First-principles data

Q: What does r2SCAN on HSE06 geometries give for H(i)-Be(B) in cubic BN in F-43m, #216 (charge -1, spin 1/2, about C3v symmetry, nucleus: B with 4 N at 1.54 to 1.59 Å and 1 H at 1.62 Å, 1.62 Å from the atom with the most spin, mean of 3 alike) (remark: this charge is never the stable one; in a test radical the isotropic part was over 25% off the all-electron value)?
A: The isotropic hyperfine parameter a for ¹¹B is -1.42 MHz and the axial part b of the boron-11 hyperfine tensor (where A∥ = a + 2b) is 2.33 MHz.